| compound | symmetry | functional | bulk modulus [GPa] |
|---|---|---|---|
| Zr₃Nb₂Ga₃C | P6₃/mcm, hexagonal | r2SCAN | 148 |
| TiO | Pm-3m, cubic | r2SCAN | 222 |
| Ni₁₆Ge₁₄BAs | Pm, monoclinic | r2SCAN | 146 |
| Gd₃MgAlSi₃O₁₀N₂ | I4₁/a, tetragonal | r2SCAN | 176 |